Calculated properties

| formula | symmetry | functional | remark | result |
|---|---|---|---|---|
| Ba$_2$FeTeO$_6$ | C2/m, #12 | r2SCAN+U | has imaginary modes | wavenumber of the most imaginary phonon mode -97 1/cm; highest lattice vibrational frequency 734 1/cm; frequency of the highest longitudinal optical (LO) mode at the Γ point 730 1/cm |
| Ca-Ag-Zn compound CaAg$_8$Zn$_4$ | I4/mmm, #139 | r²SCAN | - | ρ (I ∥ a) at 300 K 8.6 μΩ cm; ρ$_c$(300 K) 7.9 μΩ cm |